vdW-DF-cx gives Heusler Pd2HfIn a net spin moment of 0.0 μB per atom.